Simulation summary

Q: What does r2SCAN ΔSCF on r2SCAN+rVV10 geometries give for a C atom (bonded to 3 H and Si; one of 3 alike) of intact adsorbed SiMe3F on bare Ru(0001) (coverage 0.99 per nm²) (remark: its lab check passed, but had no case like this; at best metastable, as a reacted form is lower)?
A: The core-level C 1s binding energy (from the Fermi level, calibrated to one measured line) is 284.10 eV.